First-principles data

amorphous Ga2O3, 108 O atoms, defect-free, quenched sample 7 by HSE06 on r2SCAN geometries (remark: such values missed their lab check; a learned potential made the glass) → mean absolute C_Q(¹⁷O) (all sites) 5.43 MHz, average magnitude of C_Q(¹⁷O) for the 99 O atoms bonded to 3 metals 5.62 MHz, average magnitude of C_Q(¹⁷O) for the 7 O atoms bonded to 4 metals 2.63 MHz
amorphous multicomponent oxide with In, Ga and Zn cations in a mole ratio of 3:2:1, 102 O atoms, defect-free, quenched sample 8 by r2SCAN (remark: such values missed their lab check; a learned potential made the glass) → mean absolute C_Q(¹⁷O) (all sites) 3.71 MHz, average magnitude of C_Q(¹⁷O) for the 51 O atoms bonded to 3 metals 4.85 MHz, average magnitude of C_Q(¹⁷O) for the 51 O atoms bonded to 4 metals 2.58 MHz
non-crystalline Ga-Zn oxide of metal composition Ga:Zn = 1:1, defect-free by LAK on r2SCAN geometries (remark: such values missed their lab check; a learned potential made the glass) → mean absolute C_Q(¹⁷O), avg. of 8 quenched samples 3.96 MHz, site-averaged absolute NQCC (C_Q) of O-17, minimum among 8 quenched structures 3.82 MHz, mean absolute C_Q(¹⁷O), max. of 8 quenched samples 4.07 MHz, sample-to-sample 1σ of the mean ¹⁷O quadrupolar coupling strength C_Q, 8 quenched samples 0.08 MHz, mean size of the quadrupole coupling C_Q of ⁶⁷Zn, mean over 8 quenched samples 22.2 MHz, mean size of the quadrupole coupling C_Q of ⁶⁷Zn, lowest of 8 quenched samples 20.3 MHz
non-crystalline Ga-Zn oxide of metal composition Ga:Zn = 2:1, 96 O atoms, defect-free, quenched sample 4 by r2SCAN (remark: such values missed their lab check; a learned potential made the glass) → mean absolute C_Q(¹⁷O) (all sites) 4.74 MHz, average magnitude of C_Q(¹⁷O) for the 4 O atoms bonded to 2 metals 4.85 MHz, average magnitude of C_Q(¹⁷O) for the 80 O atoms bonded to 3 metals 5.10 MHz, average magnitude of C_Q(¹⁷O) for the 12 O atoms bonded to 4 metals 2.31 MHz
non-crystalline Ga-Zn oxide of metal composition Ga:Zn = 5:1, 102 O atoms, defect-free, quenched sample 6 by HSE06 on r2SCAN geometries (remark: such values missed their lab check; a learned potential made the glass) → mean absolute C_Q(¹⁷O) (all sites) 5.30 MHz, average magnitude of C_Q(¹⁷O) for the 93 O atoms bonded to 3 metals 5.44 MHz, average magnitude of C_Q(¹⁷O) for the 8 O atoms bonded to 4 metals 3.42 MHz
non-crystalline In-Zn oxide of metal composition In:Zn = 1:5, 78 O atoms, defect-free, quenched sample 5 by HSE06 on r2SCAN geometries (remark: such values missed their lab check; a learned potential made the glass) → mean absolute C_Q(¹⁷O) (all sites) 2.46 MHz, average magnitude of C_Q(¹⁷O) for the 6 O atoms bonded to 3 metals 3.68 MHz, average magnitude of C_Q(¹⁷O) for the 65 O atoms bonded to 4 metals 2.43 MHz, average magnitude of C_Q(¹⁷O) for the 7 O atoms bonded to 5 metals 1.68 MHz
non-crystalline In-Ga oxide of metal composition In:Ga = 2:1, 108 O atoms, defect-free, quenched sample 8 by r2SCAN (remark: such values missed their lab check; a learned potential made the glass) → mean absolute C_Q(¹⁷O) (all sites) 3.40 MHz, average magnitude of C_Q(¹⁷O) for the 43 O atoms bonded to 3 metals 4.67 MHz, average magnitude of C_Q(¹⁷O) for the 64 O atoms bonded to 4 metals 2.58 MHz
non-crystalline In-Zn oxide of metal composition In:Zn = 2:1, 96 O atoms, defect-free, quenched sample 8 by HSE06 on r2SCAN geometries (remark: such values missed their lab check; a learned potential made the glass) → mean absolute C_Q(¹⁷O) (all sites) 3.00 MHz, average magnitude of C_Q(¹⁷O) for the 23 O atoms bonded to 3 metals 4.77 MHz, average magnitude of C_Q(¹⁷O) for the 73 O atoms bonded to 4 metals 2.44 MHz